According to r2SCAN shifted to the HSE06 gap + SOC, NaSrBi (P-62m, #189) has a refractive index at 589 nm (across c) of 3.61 and a refractive index at 589 nm (along c) of 3.19. At the r2SCAN+rVV10 shifted to the HSE06 gap level, CsLaGe2Br8 (P-1, #2) shows a refractive index at 589 nm (at 43° from a) of 1.94, a refractive index at 589 nm (at 9° from c) of 2.04 and a refractive index at 589 nm (at 42° from b) of 2.14. According to r2SCAN+rVV10 shifted to the HSE06 gap, C14H18N2O5Zn (C2/c, #15) has a refractive index at 589 nm (at 12° from c) of 1.61, a refractive index at 589 nm (along b) of 1.85 and a refractive index at 589 nm (at 15° from a) of 1.86. At the r2SCAN shifted to the HSE06 gap level, Sr3MgNb2O9 (P-3m1, #164) shows a refractive index at 589 nm (across c) of 2.10 and a refractive index at 589 nm (along c) of 2.08. At the r2SCAN+rVV10 shifted to the HSE06 gap level, K2Na2US4 (C2/m, #12) shows a refractive index at 589 nm (at 25° from a) of 1.88, a refractive index at 589 nm (at 20° from b) of 1.99 and a refractive index at 589 nm (at 64° from c) of 2.00. According to r2SCAN shifted to the HSE06 gap + SOC, Na5Bi(P2O7)2 (P-1, #2) has a refractive index at 589 nm (at 17° from b) of 1.66, a refractive index at 589 nm (at 36° from a) of 1.68 and a refractive index at 589 nm (nearly perpendicular to the ab plane) of 1.69. According to r2SCAN+U shifted to the HSE06 gap, Sr4Y2Fe6O15 (Fmm2) has a refractive index at 589 nm (along a) of 2.32, a refractive index at 589 nm (along b) of 2.24 and a refractive index at 589 nm (along c) of 2.17. According to r2SCAN shifted to the HSE06 gap, Ag2Al2SeS3 (C2, #5) has a refractive index at 589 nm (at 16° from a) of 2.37, a refractive index at 589 nm (along b) of 2.43 and a refractive index at 589 nm (at 12° from c) of 2.45. According to r2SCAN+U shifted to the HSE06 gap, Mg4FeO5 (P-1, #2) has a refractive index at 589 nm (at 42° from a) of 1.81, a refractive index at 589 nm (at 20° from c) of 1.82 and a refractive index at 589 nm (at 36° from b) of 1.82. At the r2SCAN+U shifted to the HSE06 gap level, CaUTaO6 (P-31c, #163) shows a refractive index at 589 nm (across c) of 2.12 and a refractive index at 589 nm (along c) of 1.89. According to r2SCAN+U+rVV10 shifted to the HSE06 gap, Rb3V2Br9 (P6_3/mmc, #194) has a refractive index at 589 nm (across c) of 1.98 and a refractive index at 589 nm (along c) of 1.99. At the r2SCAN shifted to the HSE06 gap level, Na3CuO2 (Ibam, #72) shows a refractive index at 589 nm (along a) of 1.89, a refractive index at 589 nm (along b) of 1.89 and a refractive index at 589 nm (along c) of 1.94. According to r2SCAN+rVV10 shifted to the HSE06 gap, C5H8FNO2 (P2_12_12_1, #19) has a refractive index at 589 nm (along a) of 1.57, a refractive index at 589 nm (along b) of 1.63 and a refractive index at 589 nm (along c) of 1.61. At the r2SCAN shifted to the HSE06 gap level, Ho2Cu2O5 (Pna21) shows a refractive index at 589 nm (along a) of 2.06, a refractive index at 589 nm (along b) of 1.96 and a refractive index at 589 nm (along c) of 2.04. At the r2SCAN shifted to the HSE06 gap + SOC level, Pa(SO4)2I (P-3m1) shows a refractive index at 589 nm (across c) of 1.92 and a refractive index at 589 nm (along c) of 2.04. According to r2SCAN+U shifted to the HSE06 gap, Sr2CoO4 (Cmce) has a refractive index at 589 nm (along a) of 2.91, a refractive index at 589 nm (along b) of 4.84 and a refractive index at 589 nm (along c) of 4.45. At the r2SCAN+U shifted to the HSE06 gap level, Ac2NiNpO8 (P-1, #2) shows a refractive index at 589 nm (at 36° from a) of 2.13, a refractive index at 589 nm (at 30° from c) of 2.42 and a refractive index at 589 nm (at 50° from b) of 2.47. At the r2SCAN+rVV10 shifted to the HSE06 gap level, KHoS2 (R-3m, #166) shows a refractive index at 589 nm (across c) of 2.28 and a refractive index at 589 nm (along c) of 2.16. According to r2SCAN+U shifted to the HSE06 gap, Ni3Mn2Ti(PO4)6 (P1) has a refractive index at 589 nm (at 44° from b) of 1.60, a refractive index at 589 nm (at 31° from a) of 2.13 and a refractive index at 589 nm (at 34° from c) of 2.33. According to r2SCAN shifted to the HSE06 gap, MgAlCrS4 (Imma) has a refractive index at 589 nm (along a) of 2.68, a refractive index at 589 nm (along b) of 2.70 and a refractive index at 589 nm (along c) of 2.70. At the r2SCAN+U shifted to the HSE06 gap level, Na2Fe2NpO6 (Cm) shows a refractive index at 589 nm (perpendicular to the ab plane) of 2.00, a refractive index at 589 nm (at 8° from b) of 2.72 and a refractive index at 589 nm (at 8° from a) of 2.91. According to r2SCAN+rVV10 shifted to the HSE06 gap, MgPuBr4 (P2/m, #10) has a refractive index at 589 nm (along b) of 1.00, a refractive index at 589 nm (nearly perpendicular to the bc plane) of 1.97 and a refractive index at 589 nm (at 9° from c) of 2.07. According to r2SCAN+U shifted to the HSE06 gap, KLuCoO3 (Cmcm, #63) has a refractive index at 589 nm (along a) of 1.90, a refractive index at 589 nm (along b) of 1.78 and a refractive index at 589 nm (along c) of 1.93. According to r2SCAN shifted to the HSE06 gap, SrPmAgS3 (P2_1/m, #11) has a refractive index at 589 nm (at 38° from a) of 2.51, a refractive index at 589 nm (at 51° from c) of 2.55 and a refractive index at 589 nm (along b) of 2.56.